Computed values

Crystal & Space group & Method & Remark & ΔH_mix relative to MgSn5O6 (Pmm2) and MgGe5O6 (Pmm2) [meV/atom] \\
\hline
MgSn4GeO6 & No. 25 & rev-vdW-DF2 & doubtful: it includes the strain energy of another functional's geometry & 4.671 \\
MgSnGe4O6 & No. 25 & rVV10 & doubtful: the cell and its end members may not have kept one structure & 0.907 \\